When a shorted capacitor of polar (Pca21) Hf0.5Zr0.5O2 (111) between Pt(111) electrodes (6 cation planes thick, ordered alloy, fcc Pt strained to fit the film, abrupt single-domain model, polarization counted from cubic fluorite, polarized from bottom to top, with one O vacancy just under cation plane 3 from the bottom (by its place in the cubic fluorite), on a site that is fourfold in the bulk, one per 45 Å², neutral cell) is calculated with PBEsol with a finer k-mesh on r2SCAN+rVV10 geometries (remark: not checked against measurements; an electrode reconstructed; includes a local reversal of the film's polarization; includes a change in the film far from the defect; includes a slide or shear of the stack; includes the electrode's rearranging), the formation energy of a vacancy with respect to O2 at 0 K, without correction is 3.63 eV.

We ran HSE06 on r2SCAN geometries on an O atom (bonded to 4 Zn; 2.99 Å from the defect) at an O vacancy (charge +2; the missing O was bonded to 1 In, 1 Ga and 2 Zn; nearest metals Zn at 2.1 Å, Zn at 2.3 Å, In at 2.4 Å, Ga at 2.4 Å and Zn at 3.3 Å) in In-Ga-Zn oxide (amorphous, 2:1:3 metal atomic ratio) (remark: such values missed their lab check; a learned potential made the glass) and found that its C_Q (e²qQ/h) of ¹⁷O is -1.89 MHz.